{"compound": "TaMo2", "space_group": "P63/mmc, #194", "method": "MACE-MPA-0 (machine-learned potential)", "formation energy from the elements [eV per atom]": 0.04}
{"compound": "C5H8Cl8Nb2O5", "space_group": "P21/c", "method": "r²SCAN+D3(BJ)", "formation energy from the elements [eV per atom]": -1.06}
{"compound": "Sc5SiTe4", "space_group": "I4/m, #87", "method": "PET-OMat-S (machine-learned potential)", "formation energy from the elements [eV per atom]": -1.09}
{"compound": "Rb5AgO2Te", "space_group": "P4/mmm", "method": "DFT (r2SCAN)", "formation energy from the elements [eV per atom]": -1.13}
{"compound": "Sb2AgTe4", "space_group": "P3m1, #156", "method": "MACE-MPA-0 (machine-learned potential)", "remark": "doubtful: it includes the strain energy of another functional's geometry", "formation energy from the elements [eV per atom]": 0.02}
{"compound": "Pt2Rh3Al5", "space_group": "P4/mmm, #123", "method": "MACE-MPA-0 (machine-learned potential)", "formation energy from the elements [eV per atom]": -1.02}
{"compound": "NaGaSb", "space_group": "C2/m, #12", "method": "PET-OMat-S (machine-learned potential)", "formation energy from the elements [eV per atom]": -0.27}
{"compound": "FePtSi", "space_group": "P63/mmc, #194", "method": "DFT (PBEsol)", "formation energy from the elements [eV per atom]": -0.41}
{"compound": "CoRhAl6", "space_group": "R3m, #160", "method": "SevenNet-0 (machine-learned potential)", "formation energy from the elements [eV per atom]": -0.12}
{"compound": "HgInPS", "space_group": "R3m, #160", "method": "PBEsol+D3(BJ)", "remark": "doubtful: it includes the strain energy of another functional's geometry", "formation energy from the elements [eV per atom]": -0.24}
{"compound": "KP6", "space_group": "Pm-3m, #221", "method": "hybrid DFT (HSE06)", "formation energy from the elements [eV per atom]": 0.52}
{"compound": "Na2SrSnSe4", "space_group": "I-42m", "method": "PET-MAD-S 1.6 (machine-learned potential)", "formation energy from the elements [eV per atom]": -1.27}
{"compound": "Co6InSb", "space_group": "P4/mmm, #123", "method": "hybrid DFT (HSE06)", "remark": "doubtful: it includes the strain energy of another functional's geometry", "formation energy from the elements [eV per atom]": -0.11}
{"compound": "Co2AlGa2", "space_group": "P-3m1, #164", "method": "MACE-MPA-0 (machine-learned potential)", "formation energy from the elements [eV per atom]": -0.33}
{"compound": "La2VNiO6", "space_group": "R-3", "method": "DFT (r2SCAN)", "remark": "not the ground state", "formation energy from the elements [eV per atom]": -3.04}
{"compound": "Fe3Pt4In", "space_group": "Pmmm, #47", "method": "PET-OMat-S (machine-learned potential)", "formation energy from the elements [eV per atom]": -0.25}
{"compound": "Mo3Mg", "space_group": "Pm-3n, #223", "method": "MS-B86bl", "formation energy from the elements [eV per atom]": 0.31}
{"compound": "Ca2LaAg2Al7", "space_group": "R-3m, #166", "method": "DFT (r2SCAN)", "formation energy from the elements [eV per atom]": -0.39}
{"compound": "BaAsO3", "space_group": "Fm-3m, #225", "method": "RPA@r²SCAN", "formation energy from the elements [eV per atom]": -2.09}
{"compound": "Ba3CaSi2O9", "space_group": "P-3m1, #164", "method": "MACE-MPA-0 (machine-learned potential)", "formation energy from the elements [eV per atom]": -2.63}
{"compound": "BaTeWO6", "space_group": "P3", "method": "WC", "formation energy from the elements [eV per atom]": -2.11}
{"compound": "AuAlSe2", "space_group": "R-3m, #166", "method": "hybrid DFT (HSE06)", "formation energy from the elements [eV per atom]": -0.65}
{"compound": "ZrIrSb", "space_group": "P-62m, #189", "method": "PET-MAD-S 1.6 (machine-learned potential)", "formation energy from the elements [eV per atom]": -0.75}
{"compound": "Zr2CoRh", "space_group": "Cmmm", "method": "BEEF-vdW", "formation energy from the elements [eV per atom]": -0.52}